Computed values

At the PBEsol+SOC level, WVS3Se in P3m1 (+1.5% biaxial strain in the (0001) plane, other dimensions held) shows a magnetic moment per atom of 0.12 μB/atom.
At the WC level, Cd2MnS3 in P6_3mc (biaxial ε∥ = +1%, (11-20) plane) (remark: not the ground state) shows a magnetic moment per atom of 0.83 μB/atom.
At the HSE level, Hf2VPt in Fm-3m shows a magnetic moment per atom of 0.35 μB/atom.
At the PBEsol+SOC level, CoPdAg2In in P3m1 (biaxial ε∥ = +0.8%, (0001) plane) shows a magnetic moment per atom of 0.39 μB/atom.
At the HSE level, Er2BiN2 in I4/mmm (cell parameters taken from Er2BiO2) shows a magnetic moment per atom of 1.52 μB/atom.
According to PBEsol+U, SrVF6 in R-3m (biaxial ε∥ = +2%, (11-20) plane) has a magnetic moment per atom of 0.12 μB/atom.
At the GGA-PBEsol level, CoSnCl5F in P1 (at 1 GPa) shows a magnetic moment per atom of 0.38 μB/atom.
At the HSE level, stannite Ag2CoSnS4 (biaxial ε∥ = +0.8%, (100) plane) shows a magnetic moment per atom of 0.00 μB/atom.
At the HISS level, VGeO4 in I-4 shows a magnetic moment per atom of 0.17 μB/atom.
At the r²SCAN level, Sc3CoIn2 in P4/mmm (-2.4% biaxial strain in the (110) plane) shows a magnetic moment per atom of 0.10 μB/atom.
According to WC, MnWV4 in F-43m has a magnetic moment per atom of 0.29 μB/atom.
According to r2SCAN+SOC, YTi2Mn3 in P4/mmm (remark: doubtful) has a magnetic moment per atom of 0.87 μB/atom.
According to r2SCAN+SOC, ScMnCuPt in F-43m has a magnetic moment per atom of 1.08 μB/atom.
At the rVV10 level, NiC2N2S2 in P-1 shows a magnetic moment per atom of 0.00 μB/atom.
According to LDA (VWN), VAu in P4/nmm has a magnetic moment per atom of 0.16 μB/atom.
At the r²SCAN level, Mn2Pt3 in I4/mmm (remark: not the ground state) shows a magnetic moment per atom of 1.82 μB/atom.